Calculated properties

| formula | system | functional | remark | net Cu deposition per ALD cycle at 400 °C [atoms/nm²] |
|---|---|---|---|---|
| Cu(111) surface under thermal ALD of Cu with [CuI]3 and N2H4 supplied in turn | doses: 10 Pa for 2 s then 100 Pa for 10 s, with 5 s purges | a mean-field microkinetic model on r2SCAN+rVV10//rev-vdW-DF2 (worse than guessing on published processes) | this model missed its lab check; growth may be false or begin too cold, as the functionals may put it too far downhill; unlimited, CVD-like growth from an endless supply of gas | 0.46 |